First-principles data

[rev-vdW-DF2] PtHfS4 in P3m1: hole eff. mass (directional harmonic avg.) = 1.157 mₑ, isotropic shear modulus μ (Hill approximation) = 25.27 GPa, aggregate Young's modulus Y (VRH) = 63.20 GPa, c11 = 156.3 GPa, c12 = 40.41 GPa
[PBEsol] Nb2TaN3 in Amm2, -1% strain applied along the [100] axis: electronic density of states near the Fermi level (within about 0.4 eV) = 0.207 states/eV per atom
[rev-vdW-DF2] CuBiNH in R3m: volume per atom = 13.8 Å³ per atom
[PBEsol] SnFe3 in Fm-3m: minimum optical phonon frequency ω_min at the Γ point (imaginary modes negative) = 178.5 1/cm